HSE run on quartz-type germanium(IV) oxide, titanium on the germanium site, charge +1, spin 1/2, about C1 symmetry, nucleus: Ti with 4 O at 1.76 to 1.99 Å, part of the defect, 1.99 Å from the atom with the most spin (remark: not checked against measurements; a lower, rearranged state exists) finished: e²qQ/h of ⁴⁷Ti = 60.8 MHz, nuclear quadrupole coupling asymmetry η = 0.33
PBEsol on HSE06 geometries run on tetragonal strontium titanium trioxide (I4/mcm, No. 140), gold on the titanium site, charge -2, spin 1/2, about C1 symmetry, nucleus: Ti with 6 O at 1.82 to 2.07 Å, 3.9 Å from the atom with the most spin (remark: not checked against measurements; this charge is never the stable one; some of the distortion may be the host's own) finished: e²qQ/h of ⁴⁷Ti = -21.6 MHz
HSE run on polar orthorhombic hafnium(IV) oxide (Pca21, No. 29), titanium on the hafnium site neighboring the hydrogen interstitial, charge -3, spin 1, about C1 symmetry, nucleus: Ti with 7 O at 2.18 to 2.41 Å, part of the defect and with the most spin (remark: not checked against measurements; the electron may be partly the host's own; the sign means little, as η is near 1) finished: e²qQ/h of ⁴⁷Ti = -26.2 MHz, nuclear quadrupole coupling asymmetry η = 0.93
HSE run on diamond-cubic Ge (Fd-3m), interstitial Ti, at the measured lattice, charge +2, spin 1, about C3v symmetry, nucleus: Ti with 10 Ge at 2.57 to 2.93 Å, part of the defect and with the most spin (remark: not checked against measurements) finished: e²qQ/h of ⁴⁷Ti = 17.8 MHz, nuclear quadrupole coupling asymmetry η = 0.00
DD-PBE0 on HSE06 geometries run on anatase (titanium(IV) oxide), cobalt on the titanium site, charge 0, spin 1/2, about C2v symmetry, nucleus: Ti with 6 O at 1.94 to 1.96 Å, 3.74 Å from the atom with the most spin, mean of 2 alike (remark: not checked against measurements; a lower, rearranged state exists) finished: e²qQ/h of ⁴⁷Ti = 10.5 MHz
PBEsol on HSE06 geometries run on monoclinic ZrO2 (P21/c), Ge on Zr's site next to Ti on Zr's site, charge +1, spin 1/2, about C1 symmetry, nucleus: Ti with 7 O at 1.84 to 2.44 Å, part of the defect, 2.02 Å from the atom with the most spin (remark: not checked against measurements; a lower, rearranged state exists; the sign means little, as η is near 1) finished: e²qQ/h of ⁴⁷Ti = 24.9 MHz
DD-PBE0 on HSE06 geometries run on beta-Ga2O3 (C2/m), Ge on Ga's site next to Ti on Ga's site, charge +1, spin 1/2, on the Ga site with 4 O at a mean 1.84 Å and the Ga site with 6 O at a mean 2.00 Å, about C1 symmetry, nucleus: Ti with 6 O at 1.96 to 2.13 Å, part of the defect and with the most spin (remark: not checked against measurements) finished: e²qQ/h of ⁴⁷Ti = 34.2 MHz